When an O atom (bonded to 2 In, 1 Ga and 1 Zn; 3.60 Å from the defect) at interstitial H (charge -1; as a hydroxyl; nearest metals Zn at 2.2 Å, Ga at 2.2 Å, Ga at 2.6 Å, Zn at 2.8 Å and In at 3.1 Å) in InGaZnO4 (amorphous) is calculated with HSE06 on r2SCAN geometries (remark: such values missed their lab check; a learned potential made the glass; metals trap two of the electrons, and in HSE06 such forms are almost never as stable as charge +1; includes a lasting rearrangement of the glass), the quadrupole coupling C_Q of ¹⁷O is 3.34 MHz.